DFT results

## K2MgCdSb2 in P-4m2
r²SCAN+rVV10 results
K_0: 27 GPa